First-principles data

Within r2SCAN+rVV10, Fm-3m HoAs(100) on Fm-3m TaN(100), fit 2 is found to have a work of separation (WoS) of 1.36 J m-2, a minimum distance across the interface d$_{min}$ of 2.42 Å and a Φ(HoAs) − Φ(TaN) of 0.935 eV.
Within r2SCAN+rVV10, TiN (100) [Fm$\bar{3}$m] on top of TiC (100) [Fm$\bar{3}$m], lattice match 2 is found to have a work of separation (WoS) of 1.32 J m-2, a minimum distance across the interface d$_{min}$ of 2.18 Å and a Φ(TiN) − Φ(TiC) of -1.68 eV.
Within r2SCAN+rVV10, NdSF (001) [P4/nmm] on top of InN (10$\bar{1}$0) [P6$_3$mc] is found to have a work of separation (WoS) of 0.885 J m-2, a minimum distance across the interface d$_{min}$ of 2.49 Å and a dipole potential step across the interface of 1.59 eV.
Within r2SCAN+rVV10, MgS (100) [Fm$\bar{3}$m] on top of SiC$_2$N$_4$ (110) [Pn$\bar{3}$m] is found to have a work of separation (WoS) of 0.626 J m-2, a minimum distance across the interface d$_{min}$ of 2.09 Å and a dipole potential step across the interface of -0.471 eV.